DFT (PBEsol) gives Y2Se3 (P-3m1) (+0.75% shear strain between [1-100] and [0001]) (remark: doubtful) a mean electron mass of 0.38 m_e. hybrid DFT (HSE06) predicts that Mg2PbZnTe4 (Pm) (on the lattice of Mg2HgZnTe4) has a mean electron mass of 0.23 m_e. PBEsol+D3 predicts that CdF6MgRb2 (Fm-3m, #225) (ε_biax = -2% in the (001) plane) has a mean electron mass of 0.49 m_e. hybrid DFT (HSE06) predicts that chalcopyrite cadmium silicon arsenide (I-42d, #122) (ε_biax = -2.25% in the (100) plane) has a mean electron mass of 0.10 m_e. hybrid DFT (HSE06) predicts that SbAlO3 (R3m) has a mean electron mass of 0.40 m_e. DFT-LDA predicts that Ga5InP6 (Pmm2, #25) (+0.75% [100]/[010] shear strain) (remark: doubtful) has a mean electron mass of 0.09 m_e. rev-vdW-DF2 predicts that HgO (mercuric oxide) (P3221, #154) (ε_biax = -0.75% in the (10-10) plane) (remark: doubtful: the differences between the cells may be largely numerical noise or rounding) has a mean electron mass of 1.75 m_e. mTASK gives HgPbSe2 (Pnma, #62) a mean electron mass of 0.29 m_e. HLE16 predicts that Ba2GeO4 (Ama2) has a mean electron mass of 0.63 m_e. TASK predicts that Al5AsP2Sb2 (Imm2, #44) (external pressure of 1.5 GPa) has a mean electron mass of 0.51 m_e. hybrid DFT (HSE06) gives CdS4TiTl2 (I-42m, #121) a mean electron mass of 0.31 m_e. DFT-LDA gives C5FeSe5 (C2/c, #15) (ε_biax = +1% in the (100) plane) a mean electron mass of 3.37 m_e. DFT (r2SCAN) predicts that CsY2Br7 (Cmmm) has a mean electron mass of 0.94 m_e. mBJ predicts that Cd2GeN4Si (I-42m, #121) ((001) biaxial strain, ε∥ = +3%, ε⊥ = 0) has a mean electron mass of 0.21 m_e. rev-vdW-DF2 predicts that SO2Cl2 (sulfuryl chloride) (Fdd2, #43) (remark: doubtful: it relaxed to a cell whose proportions differ from the given one's by over 8%) has a mean electron mass of 1.14 m_e. DFT (r2SCAN) gives a two-dimensional structure of InSe (indium monoselenide) (uniaxial ε = +0.8% along the shortest lattice translation) a mean electron mass of 0.19 m_e. DFT (r2SCAN) gives CdMgS4SnZn (I-4, #82) a mean electron mass of 0.54 m_e. DFT (r2SCAN) gives BaHgP2Sr (Cmc21, #36) a mean electron mass of 0.19 m_e. DFT-LDA predicts that SnPt2Se6 (C2/m) (-1% uniaxial strain along [010]) has a mean electron mass of 0.37 m_e. mBEEF predicts that BaFeO6S (P312, #149) (remark: doubtful) has a mean electron mass of 2.89 m_e. DFT (PBEsol) predicts that Cd6S5Te (R3) has a mean electron mass of 0.10 m_e. DFT (r2SCAN) predicts that Be3HgS4 (P-43m, #215) has a mean electron mass of 0.22 m_e. HSE06+D3(BJ) gives BrPoSb (P3m1, #156) a mean electron mass of 0.09 m_e. mTASK gives zinc-blende gallium nitride (F-43m, #216) (+0.8% uniaxial deformation along [110]) a mean electron mass of 0.17 m_e. In the lab, unstrained GaN (zincblende, F-43m) shows an electron mass of 0.15 m_e (band edge).